First-principles data

[PBEsol+D3] Cd6Se5S in P31m: energy of mixing ΔE_mix (reference states: CdSe and CdS, both in space group P63mc) = 0.842 meV atom⁻¹